Formula & Space group & Case & Functional & Remark & Average in-plane true stress at 4% biaxial strain [GPa] & Average in-plane true stress at 4.5% biaxial strain [GPa] & Average in-plane true stress at 5% biaxial strain [GPa] & Average in-plane true stress at 5.5% biaxial strain [GPa] & Average in-plane true stress at 6% biaxial strain [GPa] \\
\hline
cubic platinum dialuminide (PtAl$_2$) & Fm$\bar{3}$m & C1 (fluorite) structure, balanced biaxial tensile strain in (110), out-of-plane lattice spacing relaxed & r2SCAN meta-GGA & past the first instability in r2SCAN & 5.19 & 5.42 & 5.46 & 5.43 & 4.89 \\